La2Nb6W3Te3O36 [P-3m1, #164] | r2SCAN | volume 13.9 Å³/atom
MgSnBi2 [P2/m, #10] | r²SCAN+rVV10 | volume 35.5 Å³/atom